Calculated properties

According to at 0 K, r2SCAN, Ho4CdS7 (Cm) has a largest clamped Pockels coefficient r of 1.83 pm/V, a largest clamped n³r over the permittivity along the field of 1.47 pm/V and a clamped n³r in the best direction of 30.5 pm/V.

According to at 0 K, r2SCAN, orthorhombic ZnCd$_2$Se$_2$S (Imm2) has a largest clamped Pockels coefficient r of 4.01 pm/V, a clamped n³r over the permittivity along the field in the best direction of 6.43 pm/V and a largest clamped n³r of 62.8 pm/V.

At the at 0 K, r2SCAN level, zinc-blende AlSb shows a largest clamped Pockels coefficient r of 2.21 pm/V, a clamped n³r over the permittivity along the field in the best direction of 6.24 pm/V and a largest clamped n³r of 71.9 pm/V.

At the at 0 K, r2SCAN+rVV10 level, tetragonal ordered InAs$_{0.25}$P$_{0.75}$ (I$\bar{4}$2m) shows a largest clamped Pockels coefficient r of 3.04 pm/V, a clamped n³r in the best direction of 99.7 pm/V and a largest clamped n³r over the permittivity along the field of 7.58 pm/V.

According to at 0 K, r2SCAN+rVV10, tetragonal ordered Cd$_{0.25}$Zn$_{0.75}$Se (I$\bar{4}$2m) has a largest clamped Pockels coefficient r of 3.12 pm/V, a clamped n³r in the best direction of 51.1 pm/V and a largest clamped n³r over the permittivity along the field of 5.35 pm/V.

According to at 0 K, r2SCAN, orthorhombic GaLaOSe$_2$ (Pca2$_1$) has a largest clamped Pockels coefficient r of 1.57 pm/V, a largest clamped n³r over the permittivity along the field of 1.49 pm/V and a clamped n³r in the best direction of 25.0 pm/V.

According to at 0 K, r2SCAN, monoclinic ZnCu$_2$SiSeS$_3$ (Cm) has a largest clamped Pockels coefficient r of 1.27 pm/V, a largest clamped n³r over the permittivity along the field of 2.63 pm/V and a clamped n³r in the best direction of 25.0 pm/V.

According to at 0 K, r2SCAN, monoclinic Cd$_2$CaSe$_3$ (Cc) has a largest clamped Pockels coefficient r of 4.76 pm/V, a largest clamped n³r over the permittivity along the field of 6.77 pm/V and a clamped n³r in the best direction of 57.8 pm/V.

At the at 0 K, r2SCAN+rVV10 level, orthorhombic Sb$_3$AsS$_6$ (Pmc2$_1$) shows a largest clamped Pockels coefficient r of 35.42 pm/V, a largest clamped n³r of 1296.8 pm/V and a clamped n³r over the permittivity along the field in the best direction of 14.95 pm/V.

At the at 0 K, r2SCAN+rVV10 level, orthorhombic CdCu$_2$SiTe$_4$ (Pmn2$_1$) shows a largest clamped Pockels coefficient r of 5.05 pm/V, a clamped n³r in the best direction of 164.2 pm/V and a largest clamped n³r over the permittivity along the field of 13.86 pm/V.

According to at 0 K, r2SCAN, orthorhombic Ga$_2$Li$_2$GeS$_6$ (Fdd2) has a largest clamped Pockels coefficient r of 2.35 pm/V, a largest clamped n³r over the permittivity along the field of 2.49 pm/V and a clamped n³r in the best direction of 23.2 pm/V.

At the at 0 K, r2SCAN level, monoclinic InLi$_4$SbO$_6$ (C2) shows a largest clamped Pockels coefficient r of 0.86 pm/V, a largest clamped n³r over the permittivity along the field of 0.33 pm/V and a clamped n³r in the best direction of 5.5 pm/V.

At the at 0 K, r2SCAN level, trigonal ordered Mg$_{0.2}$Zn$_{0.8}$Te (P3m1) shows a largest clamped Pockels coefficient r of 3.70 pm/V, a largest clamped n³r over the permittivity along the field of 7.07 pm/V and a clamped n³r in the best direction of 69.0 pm/V.

According to at 0 K, r2SCAN+rVV10, triclinic LiNaAs$_2$S$_4$ (P1) has a largest clamped Pockels coefficient r of 19.60 pm/V, a largest clamped n³r of 416.2 pm/V and a clamped n³r over the permittivity along the field in the best direction of 28.84 pm/V.

According to at 0 K, r2SCAN+rVV10, trigonal V$_5$Rb$_3$O$_{14}$ (P31m) has a largest clamped Pockels coefficient r of 15.52 pm/V, a clamped n³r in the best direction of 118.9 pm/V and a largest clamped n³r over the permittivity along the field of 8.54 pm/V.

According to at 0 K, r2SCAN, monoclinic YDyO$_3$ (C2) has a largest clamped Pockels coefficient r of 0.04 pm/V, a largest clamped n³r over the permittivity along the field of 0.02 pm/V and a clamped n³r in the best direction of 0.3 pm/V.